Compound  Space group  System  Method  Remark  Result
HfTa3Nb2N6  P3m1  neutral Nb monovacancy (V_Nb) (site 1 of 2), 48-atom supercell  PBEsol+DMFT  -  largest lasting moment of a d shell in the paramagnet 0.174 μB; largest instantaneous moment of a d shell 1.571 μB
Ru3CuAl4  Pmmm  substitutional Ga on the Al site (Ga_Al) (next to 6 Al and 8 Ru), 1 out of 16  PBEsol  -  substitution energy 0.70 eV
Hf2TaTe6  C2/m  -  r2SCAN+D3(BJ)  -  formation energy -0.75 eV per atom
La4Sc  I4/mmm  -  r2SCAN+SOC  -  density of states within about 0.2 eV of the Fermi level 1.404 states/eV per atom
Ta2TiFe3As3  Amm2  -  PBEsol  -  magnetic moment 0.09 μB per atom
BaHfSe3  Cmcm  (001) surface, 13.0 Å film  LDA  doubtful: it includes the strain energy of another functional's geometry  surface energy 0.50 J/m²
alpha-Sn  Fd-3m  Cr substituting for Sn, 1 in 32  PBEsol  doubtful  spin polarisation near the Fermi level 25.21 %; net spin moment of the cell 3.01 μB
(11-20) MoRhCo2 surface  P3m1  d_slab = 6.6 Å  r²SCAN  -  density of states within about 0.2 eV of the Fermi level 0.982 states/eV per atom; spin polarisation near the Fermi level -31.13 %; largest spin moment on one atom 2.171 μB
(10-11) NaMnCl3 surface  R-3  d_slab = 10.8 Å  LDA  -  largest spin moment on one atom 4.594 μB
Ti2FeCoSb2  P-4m2  neutral Fe-on-Sb antisite, 24-atom cell  PBEsol+DMFT  -  largest lasting moment of a d shell in the paramagnet 1.742 μB; largest instantaneous moment of a d shell 2.402 μB
(1 0 0) ordered Ga0.4Al0.6Sb surface  I-4m2  d_slab = 4.3 Å  r²SCAN  -  calculated band gap 1.53 eV
Ga5N3As2  C2  -  r²SCAN  -  formation energy -0.36 eV per atom
Sn2HgBi2  P-1  -  LDA  -  volume 27.6 Å³ per atom
(10-10) BaZrO3 surface  R-3c  d_slab = 3.4 Å  rigid-ion Morse (force field)  doubtful  surface energy 1.99 J/m²
ordered Sc0.875Ga0.125N  C2/m  neutral antisite Ga on the Sc sublattice (Ga_Sc) (site 2 of 4), 32-atom supercell, referenced to the pure elements  HSE06  doubtful: it includes the strain energy of another functional's geometry  formation energy 4.34 eV
LaRh6Se8  R-3  B substituting for Se (3-fold site), 1 in 16  optB88-vdW  -  density of states within about 0.4 eV of the Fermi level 0.497 states/eV per atom